r²SCAN run on Nb-Mo-Mn compound Nb₄MoMn (P4/mmm, #123), (1 1 2)-oriented surface, non-spin-polarized finished: surface energy per unit area = 2.69 J m-2
r²SCAN run on B1 Fe5 Si2 (I4/mcm, #140) finished: flat-surface absorptance averaged over the solar spectrum = 44 %, daylight transmittance at a film thickness of 200 nm = 0.00 %, localised surface plasmon Q factor (−ε1/ε2) for 555 nm light = 0.00, reflectance (555 nm) = 53 %
r²SCAN run on Cu3In2GaSe6 (C2) finished: enthalpy of formation = -0.56 eV/atom
r²SCAN+rVV10 run on Y6Ir5 (C2/m), (20-3) surface finished: surface energy per unit area = 1.48 J m-2